Simulation summary

With DFT-HSE06, we obtain for fluorite ZrO2 (under 16 GPa pressure) a calculated electronic band gap of 5.27 eV. Measurements on ZrO2 (cubic fluorite, Fm-3m) at ambient pressure find a band gap of 5.8 eV (indirect). Calculations on rhombohedral Ti4HfN5 in R-3m (under uniaxial strain of -0.75% in the [11-20] direction) with r2SCAN+D3(BJ) yield a calculated electronic band gap of 0.00 eV. Calculations on Sr2CaTi3O9 in P4/mmm (at 4.5 GPa) with DFT-PBEsol yield a calculated electronic band gap of 1.86 eV. With vdW-DF, we obtain for monoclinic Ga4S3Se3 in P2/m (keeping the In4S3Se3 lattice) a calculated electronic band gap of 0.00 eV. Calculations on cubic perovskite CsCdF3 in Pm-3m (+1% biaxial strain in the (001) plane) with TPSS yield a calculated electronic band gap of 3.64 eV. With r2SCAN+rVV10, we obtain for Lu2ScAlO6 in I4/m a calculated electronic band gap of 4.12 eV. With DFT-PBE, we obtain for orthorhombic Na3Sb in Pmm2 (keeping the Ag3Sb lattice) a calculated electronic band gap of 0.00 eV. Measurements on Na3Sb (hexagonal, Na3As type, P63/mmc) find a band gap of 1.1 eV (n-type). Calculations on double perovskite ScNaCs2Cl6 with WC yield a calculated electronic band gap of 3.96 eV. With vdW-DF-C09, we obtain for Al4P3As in Amm2 a calculated electronic band gap of 1.26 eV. With HSE06@PBE, we obtain for rhombohedral Ga2InBiO6 in R3 a calculated electronic band gap of 2.95 eV. Calculations on SnSi5Ge6 in Pmm2 (-1.5% uniaxial strain along [010]) with GFN1-xTB (tight binding) yield a calculated electronic band gap of 0.27 eV. Calculations on tetragonal Al2CuAg in P4mm (keeping the AgCuIn2 lattice) with DFT (LDA) yield a calculated electronic band gap of 0.00 eV. Calculations on 15R-ZnS (initial structure: R3m, variant 2) with DFT-HSE06 yield a calculated electronic band gap of 3.42 eV. Experiment gives ZnS (β, F-43m) a band gap of 3.66 eV. Calculations on tetragonal InSc3N4 in P4/mmm with DFT-PBE yield a calculated electronic band gap of 0.35 eV. With DFT-HSE06, we obtain for trigonal Ga4In4ScY3N12 in P3m1 a calculated electronic band gap of 2.41 eV. Calculations on trigonal Al4In2N3Sb3 in P3m1 (under 2 GPa pressure) with r2SCAN+rVV10 yield a calculated electronic band gap of 0.00 eV.